DFT results

When the reaction O-Mo(NMe2)3* + H2O → O-Mo(NMe2)2(OH)* + HNMe2 (co-reactant's ligand exchange; following O-H* + Mo(NMe2)4 → O-Mo(NMe2)3* + HNMe2; the grafted Mo is bonded to one O of the surface) on α-cristobalite SiO2(101) with 4.9 single Si-OH groups per nm² (lateral cell area of 1.63 nm²) is calculated with transition-state theory on rev-vdW-DF2//r2SCAN+rVV10 (remark: r2SCAN+rVV10 missed its lab check on barriers; a lower path may exist; the products lie above the transition state), the log10(k/s⁻¹) from the adsorbed state at 300 °C is 9.5 and the log10(k/s⁻¹) from the adsorbed state at 400 °C is 9.8.
When the reaction Si3H8(g) + H* → SiH3* + Si2H6(g) (exchange with a surface group; the molecule's Si atom gives one of its own H atoms to the leaving group, and takes the surface's) at a surface Si atom on H-covered Si(001)-2×1 (2.36 nm² cell) is calculated with transition-state theory on ωB97M-V//r2SCAN+rVV10 (remark: not checked against measurements), the log10(k/s⁻¹) from the adsorbed state at 800 °C is 3.9 and the log10(k/s⁻¹) from the adsorbed state at 1000 °C is 5.3.
When the reaction BH* → B* + H* (decomposition of an adsorbed fragment; the group's H moves to a surface Si atom that is two bonds from its site) bridging the two atoms of one dimer (Si and Si) on otherwise clean Si0.5Ge0.5(001)-(2×1) strained to the Si lattice constant (−2.0%) (lateral cell area of 2.36 nm²) is calculated with transition-state theory on rev-vdW-DF2//r2SCAN+rVV10 (remark: r2SCAN+rVV10 missed its lab check on barriers; one random arrangement of the alloy), the common logarithm of the reaction rate constant over the barrier (s⁻¹) at T = 400 °C is 1.8, the common logarithm of the reaction rate constant over the barrier (s⁻¹) at T = 600 °C is 4.4, the common logarithm of the reaction rate constant over the barrier (s⁻¹) at T = 800 °C is 6.0 and the common logarithm of the reaction rate constant over the barrier (s⁻¹) at T = 1000 °C is 7.1.